Computed values

When tetragonal Au₈Ag [I4/mmm] is calculated with EAM (force field), the volume is 16.9 Å^3/atom.